DFT results

We ran DFT (PBEsol) on Pt3NiAl6 (space group P3m1) and found that its DOS within ~0.4 eV of EF is 0.205 states/eV per atom.

When a GeSi5(100) slab (space group Imm2) (3.9-Å-thick slab passivated with hydrogen) is calculated with DFT (PBE), the ionization potential (IP) is 5.0 eV.

In the lab, HfO2 (phase not stated) shows an electron affinity of 2.5 eV. When a monoclinic HfO2(010) slab (space group P2_1/c) (slab thickness = 5.2 Å) is calculated with HSE06@PBE, the CBM depth below vacuum is 1.7 eV.

When a nanosheet of Mo4Se3STe4 is calculated with DFT-LDA (remark: doubtful), the ionization potential (IP) is 5.9 eV.